Calculated properties

## In2GaSb3 in No. 156
AM05 results
elastic tensor component C44: 21.25 GPa

## zinc-blende CdTe(1 1 0) slab in No. 216, 9.2 Å film
DFT-PBEsol results
electron affinity: 3.85 eV
measured: CdTe (zinc blende, F-43m): electron affinity = 4.28 eV (300 K)

## MgPb in P4/mmm, (110) surface, 13.1 Å film
DFT (LDA) results
work function Φ: 4.06 eV

## NbW3Se8 in No. 25, neutral Nb on the Se site (site 2 of 4), 24-atom cell
PBE+D3(BJ) results
avg. 1NN radial relaxation around the defect (+ outward, − inward): 0.013 Å
greatest distance moved by any host atom: 0.182 Å

## CoFe(0 1 0) slab in No. 67, 7.9 Å film
DFT-PBEsol results
average distance from each atom to its closest neighbor: 2.375 Å
slab thickness between the outermost nuclei: 5.985 Å
minimum interatomic distance: 2.347 Å

## TiSi(1 0 0) slab in No. 65, 5.4 Å film
DFT (LDA) results
specific surface energy: 1.92 J/m²

## CdZn2Se3(10-10) slab in No. 186, 3.5 Å film
DFT (r2SCAN) results
calculated direct band gap: 2.356 eV

## Na2MoO4 in Fd-3m, V substituting for Mo, 1 in 8
DFT (r2SCAN) results
substitution energy: 1.52 eV

## TiRuNb2O8 in No. 21
DFT-PBE results
remark: doubtful
DOS within ~0.4 eV of E_F: 0.128 states/eV per atom

## WC-type NbN(11-20) slab, 5.9 Å film
DFT-PBEsol results
specific surface energy: 3.17 J/m²

## Ni2AuInBi in No. 156
SevenNet-0 (machine-learned potential) results
enthalpy of formation: -0.04 eV atom⁻¹

## AlBAs2, (11-20) film, about 9 Å thick ({110} on the underlying cubic axes), with Sb for the outermost As
LAK results
ionization potential: 4.93 eV